Simulation summary

[r2SCAN shifted to the HSE06 gap] CsBaPO4 (space group P2_1/m): direct absorption edge (α = 1 μm⁻¹) = 7.00 eV, calculated absorption edge offset above E_g = 0.79 eV, direct absorption edge (α = 10 μm⁻¹) = 7.47 eV, coefficient of direct absorption for 589 nm light = 0.00 per μm, theoretical maximum power conversion efficiency of a 0.5 μm thick solar cell from direct absorption = 0.0 %
[r2SCAN+U] Sr2MnSn2O8 (space group C2/m): hole eff. mass (a direction) = 1.8 m_e, hole effective mass along [010] = 3.8 m_e
[r2SCAN] Y2Ag3MgSe6 (space group C2/m): absorptive part ε_2 of the interband dielectric function averaged from 800 to 2500 nm = 4.0
[r2SCAN] CoPt12In3 (space group P4/mmm): Drude plasma frequency = 4.15 eV, v_F,rms = 3.56 ×10⁵ m/s, ρ_0 × λ = 11.2 ×10⁻¹⁶ Ω m², ħω_p,min = 3.23 eV, maximum plasma frequency = 4.53 eV, best-axis ρλ = 9.56 ×10⁻¹⁶ Ω m²